DFT results

Formula  Symmetry  Case  Method  Remark  Net spin on the atom (in its Voronoi cell) [electrons]
diamond cubic Si  Fd-3m, no. 227  H interstitial complexed with the O interstitial, charge 0, spin 1/2, about Cs symmetry, nucleus: Si with 4 Si at 2.35 to 2.36 Å, 3.51 Å from the atom with the most spin, mean of 2 alike  r²SCAN on HSE06 geometries  this charge is never the stable one; probably depends on the cell's size  0.019